Calculations on a free-standing (001) film of 3 cation layers cut from polar orthorhombic (Pca21) Hf0.5Zr0.5O2 (polar axis c, Hf and Zr in alternate planes, bare) with HSE06 on r2SCAN+rVV10 geometries (remark: not checked against measurements) yield an energy of the parent bulk crystal relative to the bulk monoclinic (P21/c) phase of 67.1 meV per cation.